Simulation summary

According to DFT-r2SCAN, cubic MnKF3 has a computed lowest direct bandgap of 3.45 eV. At the B3LYP level, alpha-FeP4 (P21/c) shows a unit cell dimension a of 4.698 Å, a unit cell dimension b of 13.841 Å, a lattice parameter c of 7.113 Å and a crystallographic angle β of 101.56 deg.